compound, symmetry, functional, remark, bulk modulus [GPa]
tetragonal Cd₂Hg₂Se₃Te, P4̄m2, PET-OMat-S (machine-learned potential), -, 40
Cd2Hg2ZnS5, Cm, PET-MAD-S 1.6 (machine-learned potential), -, 60
tetragonal GaZnTaSi, I4̄m2, HSE06, -, 148
Cs2CdCl2Br2, I4/mmm, WC, -, 17
Fr2CdH4, I4/mmm, PBEsol, -, 16
tetragonal NiRh₂YB, P4/mmm, PBEsol, -, 191
trigonal W₂InScO₈, P3̄m1, PET-OMat-S (machine-learned potential), -, 32
Y2ScAlS6, R3, MACE-MPA-0+D3(BJ) (machine-learned potential), -, 81
monoclinic ZrHfBa₂P₄, P2/m, PBEsol, -, 77
Cs2PdS2, Immm, PBEsol, -, 35
IrAl5, Pmmm, PBEsol, -, 128
orthorhombic Zn₂SeTe, Pmn2₁, Stillinger-Weber (force field), -, 73
orthorhombic Mg₂CdSeTe₂, C222, vdW-DF, doubtful: the cell is unstable against strain in DFT, 38
rhombohedral ZnMgBa₆O₈, R32, rigid-ion Morse (force field), -, 59
rhombohedral InCdYO₄, R3m, PBEsol, -, 129
YTlS2, C2/m, PBEsol, -, 51
MgCd4O5, I-4, PET-OMAD-S+D3(BJ) (machine-learned potential), -, 112
cubic Al₄Li₄Si₃Ge, P4̄3m, PBEsol, -, 64
tetragonal Hf₂BaAs₂, I4/mmm, HSE06, -, 56
monoclinic GaIn₃N₄, Cm, PET-OMAD-S (machine-learned potential), -, 138
In2Ga2STe2Se, Pm, PET-MAD-S 1.6+D3(BJ) (machine-learned potential), -, 27
LiTl4F5, I4/m, SevenNet-0+D3(BJ) (machine-learned potential), -, 20
rhombohedral Sn₃SeS₅, R3, rVV10, -, 36
tetragonal RhCoBaGe₂, I4̄m2, SevenNet-l3i5 (machine-learned potential), -, 58